isolated slab with 6 metal-atom layers built from bulk ferroelectric Pca21 Hf0.5Zr0.5O2 in the (001) orientation, P along c, Hf/Zr alternating planes, 1×2, +P face capped with 2 OH⁻ and −P face with 2 H⁺, 1×Zn_Hf and 1×V_O per 53 Å² cell, dopants in the topmost cation layer at the OH⁻-capped +P face
functional: r2SCAN+rVV10
remark: not checked against measurements; the doped film is only metastable
ECN_av(Zn): 3.8
mean Zn–ligand bond length: 1.966 Å
mean Bader charge qB of zinc: 1.26 e
nearest oxygen vacancy–zinc distance: 2.29 Å
bond-vector change averaged over bonds far from the dopants: 0.01 Å